Simulation summary

| Crystal | Case | Theory | Remark | Result |
|---|---|---|---|---|
| the first transition state in the aqueous cleavage of the Si-O bond of Si(OSiH3)2(OH)-OSiH3 (a cluster model of SiO2) by H2SO4 | 3 further explicit waters, etchant at 1 mol/L, its parts already together, associative path; at this point: Si-O forms and H transfer | ωB97M-V/SMD//B3LYP-D4 | - | Si-O Wiberg bond order (bond to the leaving group) 0.48; intrinsic atomic orbital charge on the central Si 1.87 e; intrinsic atomic orbital charge on the leaving O -0.89 e; Si-O Wiberg bond order (forming bond) 0.37 |
| Si(100) 2×1 with both atoms of every dimer bearing one F | etch step (*Si)2(*SiF)Si• + SF6(g) → (*Si)2(*SiF)SiF + SF5(g) (the dangling bond taking F from SF6), 1.18 nm² cell | RPBE//r2SCAN+rVV10 | not checked against measurements | adsorption energy before reaction (negative if bound) 0.23 eV; reaction energy (from the separated reactants to the separated products) -1.64 eV |